Q: What does r²SCAN+rVV10 give for the reaction AlH3(NMe3) → AlH2(NMe3)* + H* (AlH3(NMe3) = trihydrido(trimethylamine)aluminium) on bare TiN(100) slab (1.16 nm² surface unit cell) (remark: its electronic state is in doubt)?
A: The d$_{TS}$(Al–H) of the bond cleaved in the reaction is 4.00 Å and the lower bound for the imaginary normal-mode frequency of the first-order saddle point is 493 cm-1.